Calculated properties

rhombohedral Nb15SnBa24O64 (space group R3m) by r2SCAN -> formation enthalpy -3.1 eV per atom